According to DFT-r2SCAN, TlCsSiF6 (space group P312) has a m_e* (DOS) of 1.4 mₑ, an effective DOS N_c (T = 300 K) of 4e+19 cm⁻³, an energy separation to the next conduction band of 2.27 eV, a hole effective mass m_p* of 5.7 mₑ, a hole density-of-states effective mass of 9.1 mₑ and a N_v at 300 K of 6.8e+20 cm⁻³.
According to DFT-r2SCAN, BiLuCa2O6 (space group P2_1/c) has a m_e* (DOS) of 0.73 mₑ, an effective DOS N_c (T = 300 K) of 1.6e+19 cm⁻³, an energy separation to the next conduction band of 0.09 eV, a hole effective mass m_p* of 3.3 mₑ, a hole density-of-states effective mass of 5.8 mₑ and a N_v at 300 K of 3.5e+20 cm⁻³.
At the r2SCAN+rVV10 level, UAuTlSe3 (space group Cmcm) shows a m_e* (DOS) of 2.0 mₑ, an effective DOS N_c (T = 300 K) of 7e+19 cm⁻³, an energy offset of the next same-spin conduction band of 0.15 eV, an energy separation to the opposite-spin conduction band minimum of 0.97 eV, a hole effective mass m_p* of 2.5 mₑ and a hole density-of-states effective mass of 1.7 mₑ.
According to r2SCAN+rVV10, C5H4N2O5Pb (space group P2_1/c) has a m_e* (DOS) of 5.5 mₑ, an effective DOS N_c (T = 300 K) of 3.2e+20 cm⁻³, an energy separation to the next conduction band of 0.00 eV, a hole effective mass m_p* of 6.0 mₑ, a hole density-of-states effective mass of 6.7 mₑ and a N_v at 300 K of 4.4e+20 cm⁻³.
At the DFT-r2SCAN level, DyAsTe (space group Pnma) shows a m_e* (DOS) of 0.32 mₑ, an effective DOS N_c (T = 300 K) of 4.5e+18 cm⁻³, an energy separation to the next conduction band of 0.00 eV, a hole effective mass m_p* of 0.36 mₑ, a hole density-of-states effective mass of 1.3 mₑ and a N_v at 300 K of 3.6e+19 cm⁻³.
According to r2SCAN+rVV10, PtAg5Cl12 (space group P-1) has a m_e* (DOS) of 7.7 mₑ, an effective DOS N_c (T = 300 K) of 5.4e+20 cm⁻³, an energy offset of the next same-spin conduction band of 0.00 eV, an energy separation to the opposite-spin conduction band minimum of 1.49 eV, a hole effective mass m_p* of 2.5 mₑ and a hole density-of-states effective mass of 3.2 mₑ.
At the DFT-r2SCAN level, PmKO2 (space group R-3m) shows a m_e* (DOS) of 1.5 mₑ, an effective DOS N_c (T = 300 K) of 4.8e+19 cm⁻³, an energy separation to the next conduction band of 2.27 eV, a hole effective mass m_p* of 2.5 mₑ, a hole density-of-states effective mass of 5.3 mₑ and a N_v at 300 K of 3.1e+20 cm⁻³.
According to r2SCAN+rVV10, NaLiScCl5 (space group C2/c) has a m_e* (DOS) of 6.0 mₑ, an effective DOS N_c (T = 300 K) of 3.6e+20 cm⁻³, an energy separation to the next conduction band of 0.07 eV, a hole effective mass m_p* of 3.1 mₑ, a hole density-of-states effective mass of 3.7 mₑ and a N_v at 300 K of 1.8e+20 cm⁻³.
According to r2SCAN+rVV10, C22H24CuN6O10 (space group P-1) has a m_e* (DOS) of 11 mₑ, an effective DOS N_c (T = 300 K) of 8.8e+20 cm⁻³, an energy offset of the next same-spin conduction band of 0.58 eV, an energy separation to the opposite-spin conduction band minimum of 0.58 eV, a hole effective mass m_p* of 37 mₑ and a hole density-of-states effective mass of 7.9 mₑ.
According to r2SCAN+rVV10, InBaAsO (space group Pmc2_1) has a m_e* (DOS) of 0.31 mₑ, an effective DOS N_c (T = 300 K) of 4.2e+18 cm⁻³, an energy separation to the next conduction band of 1.28 eV, a hole effective mass m_p* of 0.57 mₑ, a hole density-of-states effective mass of 1.1 mₑ and a N_v at 300 K of 2.8e+19 cm⁻³.
According to r2SCAN+U, VSnLi4O6 (space group C2) has a m_e* (DOS) of 7.3 mₑ, an effective DOS N_c (T = 300 K) of 4.9e+20 cm⁻³, an energy offset of the next same-spin conduction band of 0.11 eV, an energy separation to the opposite-spin conduction band minimum of 0.69 eV, a hole effective mass m_p* of 7.6 mₑ and a hole density-of-states effective mass of 7.8 mₑ.
According to r2SCAN+rVV10, ScZnKCl6 (space group P-31c) has a m_e* (DOS) of 4.0 mₑ, an effective DOS N_c (T = 300 K) of 2e+20 cm⁻³, an energy separation to the next conduction band of 0.00 eV, a hole effective mass m_p* of 6.2 mₑ, a hole density-of-states effective mass of 12 mₑ and a N_v at 300 K of 1e+21 cm⁻³.
According to r2SCAN+rVV10, Cu2KRb3Sb2 (space group Pm) has a m_e* (DOS) of 0.52 mₑ, an effective DOS N_c (T = 300 K) of 9.4e+18 cm⁻³, an energy separation to the next conduction band of 0.24 eV, a hole effective mass m_p* of 3.1 mₑ, a hole density-of-states effective mass of 4.1 mₑ and a N_v at 300 K of 2e+20 cm⁻³.
At the r2SCAN+rVV10 level, Sr2SiS4 (space group Ama2) shows a m_e* (DOS) of 3.0 mₑ, an effective DOS N_c (T = 300 K) of 1.3e+20 cm⁻³, an energy separation to the next conduction band of 0.00 eV, a hole effective mass m_p* of 1.8 mₑ, a hole density-of-states effective mass of 1.8 mₑ and a N_v at 300 K of 5.9e+19 cm⁻³.
At the r2SCAN+rVV10 level, C10H12N2 (space group Cc) shows a m_e* (DOS) of 11 mₑ, an effective DOS N_c (T = 300 K) of 8.8e+20 cm⁻³, an energy separation to the next conduction band of 0.00 eV, a hole effective mass m_p* of 4.7 mₑ, a hole density-of-states effective mass of 8.6 mₑ and a N_v at 300 K of 6.4e+20 cm⁻³.
At the DFT-r2SCAN level, Mg2CaP2 (space group P-3m1) shows a m_e* (DOS) of 1.6 mₑ, an effective DOS N_c (T = 300 K) of 5.1e+19 cm⁻³, an energy separation to the next conduction band of 1.30 eV, a hole effective mass m_p* of 0.52 mₑ, a hole density-of-states effective mass of 0.65 mₑ and a N_v at 300 K of 1.3e+19 cm⁻³.
According to DFT-r2SCAN, SnZnCu2S4 (space group I-4) has a m_e* (DOS) of 0.13 mₑ, an effective DOS N_c (T = 300 K) of 1.1e+18 cm⁻³, an energy separation to the next conduction band of 1.58 eV, a hole effective mass m_p* of 0.85 mₑ, a hole density-of-states effective mass of 1.1 mₑ and a N_v at 300 K of 3e+19 cm⁻³.
At the r2SCAN+rVV10 level, TlAgCeCl6 (space group P-31c) shows a m_e* (DOS) of 42 mₑ, an effective DOS N_c (T = 300 K) of 6.9e+21 cm⁻³, an energy separation to the next conduction band of 0.00 eV, a hole effective mass m_p* of 2.2 mₑ, a hole density-of-states effective mass of 3.2 mₑ and a N_v at 300 K of 1.4e+20 cm⁻³.
According to r2SCAN+U, FeRbSbF6 (space group P1) has a m_e* (DOS) of 1.9 mₑ, an effective DOS N_c (T = 300 K) of 6.5e+19 cm⁻³, an energy offset of the next same-spin conduction band of 0.17 eV, an energy separation to the opposite-spin conduction band minimum of 0.11 eV, a hole density-of-states effective mass of 23 mₑ and a N_v at 300 K of 2.8e+21 cm⁻³.
At the DFT-r2SCAN level, W2UK2O10 (space group Pnma) shows a m_e* (DOS) of 12 mₑ, an effective DOS N_c (T = 300 K) of 1.1e+21 cm⁻³, an energy separation to the next conduction band of 0.00 eV, a hole effective mass m_p* of 4.7 mₑ, a hole density-of-states effective mass of 6.8 mₑ and a N_v at 300 K of 4.5e+20 cm⁻³.
At the r2SCAN+rVV10 level, CsScS2 (space group R-3m) shows a m_e* (DOS) of 1.4 mₑ, an effective DOS N_c (T = 300 K) of 3.9e+19 cm⁻³, an energy separation to the next conduction band of 1.65 eV, a hole effective mass m_p* of 0.81 mₑ, a hole density-of-states effective mass of 1.8 mₑ and a N_v at 300 K of 5.8e+19 cm⁻³.
According to r2SCAN+rVV10, HfGa3Br7 (space group Cm) has a m_e* (DOS) of 5.2 mₑ, an effective DOS N_c (T = 300 K) of 3e+20 cm⁻³, an energy separation to the next conduction band of 0.12 eV, a hole effective mass m_p* of 1.5 mₑ, a hole density-of-states effective mass of 3.0 mₑ and a N_v at 300 K of 1.3e+20 cm⁻³.
At the r2SCAN+rVV10 level, PtS2 (space group R-3m) shows a m_e* (DOS) of 2.4 mₑ, an effective DOS N_c (T = 300 K) of 9.2e+19 cm⁻³, an energy separation to the next conduction band of 0.55 eV, a hole effective mass m_p* of 1.4 mₑ, a hole density-of-states effective mass of 6.3 mₑ and a N_v at 300 K of 3.9e+20 cm⁻³.
According to r2SCAN+U, Sr2MnTiO6 (space group P4/mmm) has a m_e* (DOS) of 0.88 mₑ, an effective DOS N_c (T = 300 K) of 2.1e+19 cm⁻³, an energy offset of the next same-spin conduction band of 0.50 eV, a hole effective mass m_p* of 1.9 mₑ, a hole density-of-states effective mass of 5.2 mₑ and a N_v at 300 K of 2.9e+20 cm⁻³.